PBEsol run on zircon-type ZrSiO4 (remark: doubtful) finished: electron effective mass = 7.52 m₀
LDA run on AlGa3N4 (Cm), (100) biaxial strain, ε = +1% finished: electron effective mass = 0.21 m₀
LDA run on MoAsF (R3m), +1.5% strain applied along the [1-100] axis (remark: doubtful) finished: electron effective mass = 0.91 m₀
PBE+D3(BJ) run on Al2GaP2Sb (Imm2) finished: electron effective mass = 0.17 m₀
PBE run on BiScLi2S4 (C2/m) (remark: doubtful) finished: electron effective mass = 1.01 m₀
PBE run on NbTaK6O16 (C2) (remark: doubtful) finished: electron effective mass = 3.81 m₀
PBE run on Hf3GeO8 (P2/m), at 3 GPa finished: electron effective mass = 0.54 m₀
GLLB-SC run on TiSi2C3 (P63mc) finished: electron effective mass = 0.88 m₀
GFN1-xTB (tight binding) run on B2NP (Pmm2) finished: electron effective mass = 0.55 m₀
vdW-DF-C09 run on PtTiS4 (P2/m) (remark: doubtful: the gap is so narrow that the bands may be inverted) finished: electron effective mass = 0.36 m₀
PBEsol run on Ti2AlAuO6 (Pmm2), at 10 GPa (remark: doubtful) finished: electron effective mass = 1.49 m₀
PBEsol run on YPtSb (F-43m), -1% biaxial strain in the (001) plane finished: electron effective mass = 0.06 m₀
PBE run on SnTi2PbO6 (P4/mmm) (remark: doubtful) finished: electron effective mass = 0.62 m₀
rev-vdW-DF2 run on MoS2 (R3m), in the unit cell of MoSe2 finished: electron effective mass = 0.60 m₀ [measured: MoS2 (P63/mmc): electron mass 0.85 m_e (approximate, electron-doped surface layer, density of order 1e13 cm-2, ARPES)]
r2SCAN run on AlGaIn4P6 (Cm), +3% strain applied along the [100] axis finished: electron effective mass = 0.12 m₀
PBE run on In2Ga2AlP5 (R3m), at 1 GPa finished: electron effective mass = 0.09 m₀